DFT results

ZrVSi (101) surface [P4/nmm], top layer a half-occupied layer of Zr, then V by DFT (r2SCAN) => electron work function 3.48 eV
VZn$_{3}$ (111) surface [P4/mmm], top layer VZn$_{3}$, then VZn$_{3}$ by DFT (r2SCAN) => electron work function 4.32 eV